Computed values

Task: estimate the PBEsol result for Fe2ZnGa (I4/mmm, No. 139).
Answer: density of states within about 0.4 eV of the Fermi level 0.649 states/eV per atom and largest spin moment on one atom 2.304 μB

Task: estimate the PBEsol result for Zr3Ni4Sb2As2 (I-42m, No. 121).
Answer: hole mass (harmonic mean over directions) 2.262 m_e

Q: What does r2SCAN give for FeCoPt5 (R3m, No. 160) (under uniaxial strain of +1% in the [0001] direction)?
A: The calculated band gap is 0.00 eV.

Task: estimate the optB88-vdW result for GaScB2N4 (I-4m2) (remark: doubtful: the gap is so narrow that the bands may be inverted).
Answer: mean electron effective mass 0.17 m_e

Task: estimate the PBEsol result for Fe2Co5Ni (I4/mmm, No. 139) (under uniaxial strain of -1% in the [001] direction).
Answer: lattice constant a 4.948 Å, lattice constant c 6.891 Å, density 9.156 g/cm³, mean distance to the nearest neighbour 2.455 Å, shortest distance from Fe to its first shell of neighbours 2.455 Å and longest distance from Fe to its first shell of neighbours 2.474 Å

Q: What does PBEsol give for Hg4ZnSe4Te (Imm2, No. 44) (under biaxial strain of -2% in the (001) plane)?
A: The calculated band gap is 0.00 eV.

Q: What does PBEsol give for NiSeTe (P2_13, No. 198) (P = 5 GPa)?
A: The volume is 17.8 Å³/atom.

Q: What does PBEsol give for Cr3Sn (Pm-3n, No. 223)?
A: The density of states within about 0.2 eV of the Fermi level is 0.966 states/eV per atom.